Computed values

HfZrO$_4$ (HZO) in Pc, ($\mathrm{Mg_{Hf}}$ + $\mathrm{C_{O}}$) complex, C1-symmetry defect of charge -2 at a 3-fold coordinated oxygen site, polar orthorhombic structure with alternating (001) layers of hafnium and zirconium by RPBE at r²SCAN's lattice => C–O bond length at the defect 1.522 Å
product adduct of the vapor-phase abstraction step MoOCl$_4$ + GeH$_3$ → MoOCl$_3$ + GeH$_3$Cl, doublet state by PW6B95-D3(BJ)//ωB97X-D3(BJ) (remark: not checked against measurements) => ΔH(298 K) relative to separated reactants -251.3 kJ/mol
θ-TaN(0001) with Ta termination, bare, etch step CH3F(g) → CH3 (on 3 Ta) + F (on 3 Ta) (CH3F breaking its C-F bond), 0.89 nm² supercell by r²SCAN+rVV10 (remark: a structure isn't fully relaxed; the surface is metastable, as it has a lower form) => zero-point energy correction to the activation barrier, relative to the adsorbed state -0.09 eV
amorphous InGaZnO_x (In/Ga/Zn molar ratio 3/2/1), In atom (bonded to 6 O at 2.12 to 2.19 Å), pristine, quenched model 3 by HSE06 on r²SCAN geometries (remark: such values missed their lab check, which had only other elements; a learned potential made the glass; the sign means little, as η is near 1) => C_Q (e²qQ/h) of ¹¹⁵In 92 MHz